DFT results

We ran r2SCAN+rVV10 on a free-standing (101) film of 6 cation layers cut from tetragonal (P42/nmc) HfO2 (indexed on a 3.6 × 3.6 × 5.2 Å cell, bare, doped with 2 Nd for Hf and 1 O vacancy per 45 Å² cell, dopants in the middle layers) (remark: not checked against measurements; includes the doped film's leaving its phase) and found that its solution energy (taking up hexagonal Nd2O3 and giving off monoclinic HfO2) is -0.618 eV per Nd and its magnitude of the dopant-induced change in the vacuum potential step across the slab is 0.46 eV.